[r²SCAN] ScRhP (space group P-62m, #189): formation energy from the elements = -1.39 eV atom⁻¹
[r²SCAN] Na₂In₂SiS₆ (space group Cc, #9): modulus of rigidity = 10.8 GPa, elastic modulus (E) = 28.3 GPa, Poisson's coefficient ν = 0.31, density ρ = 2.96 g/cm³, bulk modulus −V(∂P/∂V) = 23.9 GPa, universal anisotropy index A^U = 0.93 [measured: density = 3.065 g/cm³ (monoclinic, single crystal, X-ray density)]